{"compound": "KLaS2 (potassium lanthanum sulfide)", "space_group": "R-3m, no. 166", "system": "Mg(La) center, in the growth regime where the defect forms most readily", "method": "r²SCAN+rVV10 with HSE06 band edges", "E_form (EF at midgap) [eV]": 0.77}
{"compound": "C", "space_group": "P6_3/mmc, no. 194", "method": "r²SCAN+rVV10", "layer-to-layer distance in the crystal [Å]": 3.34, "closest interlayer contact distance [Å]": 3.34}